Task: estimate the HISS+SOC result for La<sub>2</sub>Ni<sub>3</sub>Ge (P-6m2, #187).
Answer: volume 20.0 Å³/atom